DFT results

Mn2Ir4GaAl (P4/mmm, tetragonal)
functional: LDA
lowest optical phonon at the zone centre (negative if imaginary): 82.83 cm⁻¹

LaAu4Ga3 (P4/mmm, tetragonal)
functional: PBEsol
density of states within about 0.2 eV of the Fermi level: 0.488 states/eV per atom